Simulation summary

| formula | space group | system | method | remark | result |
|---|---|---|---|---|---|
| Cd3Zn5O8 | P3m1 | substitutional Ni impurity at the Zn site (site 5 of 5), substituted fraction x = 1/15 | GGA-PBEsol | doubtful: the moment doesn't fit the electron count, so bands are partly filled on this k-mesh | computed energy of the lowest unoccupied state relative to the highest occupied state 0.000 eV |
| In4Al2N5As | Cm | neutral vacant Al site (4-fold site), 36 atoms per supercell | MS1 | - | density of states within about 0.4 eV of the Fermi energy 0.151 states/eV per atom |
| Ba2CN2I2(010) surface | C2/m | 4.7 Å thin film | r²SCAN | - | IP 5.29 eV |
| PtIn2 | Fm-3m | Rh substituting for In, 1 in 16 | r²SCAN | doubtful | ΔE_sub 1.09 eV |